Calculated properties

With a switching path (energies and Berry phases in r2SCAN+U), we obtain for orthorhombic MoO3 [Pna2_1] an intrinsic coercive field of 3.2 MV/cm.
Calculations on HfTaO3N [P21] with HSE06 hybrid DFT yield a volume of 11 Å3/atom.
With HSE06 hybrid DFT, we obtain for orthorhombic SnGa2ZnN4 [Pmn2_1] a theoretical minimum direct band gap of 2.08 eV.
With r2SCAN meta-GGA, we obtain for monoclinic Ni4Se2O6ClF3 [Pc] a volume of 12 Å3/atom.